Simulation summary

| Compound | Space group | Theory | Density of states within about 0.4 eV of the Fermi level [states/eV per atom] | Energy of mixing from Hf2MoGe2 and Zr2MoGe2 in the P4/mbm structure [meV/atom] |
|---|---|---|---|---|
| Hf3ZrMo2Ge4 | Amm2 | r²SCAN | 0.312 | 0.351 |